First-principles data

| Formula | Symmetry | System | Theory | Remark | Calculated min. direct gap [eV] |
|---|---|---|---|---|---|
| yttrium scandium gallium nitride (YSc₄GaN₆) | P3m1 | on the lattice of YSc4InN6 | r2SCAN meta-GGA | - | 1.551 |
| SnMo2S4Te2 | Cm | - | HSE06 hybrid DFT | doubtful | 0.782 |